crystal; space group; method; remark; result
TiNbC₂; R3̄m, #166; r²SCAN-L; -; theoretical band gap 0.00 eV
Ti₃Mo₂Zn; Cmmm, #65; WC; doubtful: it includes the strain energy of another functional's geometry; enthalpy of formation -0.18 eV per atom
HgPt3Al8; Pm-3m; DFT-HSE06; doubtful; electronic density of states near the Fermi level (within about 0.4 eV) 0.341 states/eV per atom
Na₂H₂ClF₃; Pm, #6; DFT-r2SCAN; -; mean atomic volume 14.1 Å³/atom